Calculated properties

We ran HISS on a C dangling bond (backed by three Si) near the interface of SiO2 on the polar faces of 4H-SiC (0.8 Å into the 4H-SiC from interface 2, the C face, (000-1), of 4H-SiC against SiO2, total charge 0, reaction: C-H → bare C + H in a nearby bond) (remark: one path at one site in one model; the same calculation in HSE06 missed its lab check) and found that its forward activation energy is 3.85 eV, its barrier height for the reverse reaction is 0.43 eV and its reaction energy is 3.42 eV.
We ran HSE06 on oxygen vacancy (V_O) close to the interface between amorphous SiO2 and amorphous InGaZnO4 (model 2) (0.4 Å into the amorphous SiO2 from interface 1, total charge +1, reaction: H in the O vacancy → the vacancy + H on a nearby anion) (remark: one path at one site in one model; an end point may not be fully relaxed; may include a change elsewhere in the stack; more than one step, with one saddle converged; not checked against measurements) and found that its forward activation energy is 2.41 eV.
We ran LC-ωPBE on an O_3≡Si• defect near the SiO2/Si(001) interface (model 3) (3.6 Å into the amorphous SiO2 from interface 2, total charge 0, reaction: Si• + H2 → Si-H + H) (remark: one path at one site in one model; the same calculation in HSE06 missed its lab check) and found that its forward activation energy is 0.52 eV, its barrier height for the reverse reaction is 0.27 eV and its reaction energy is 0.25 eV.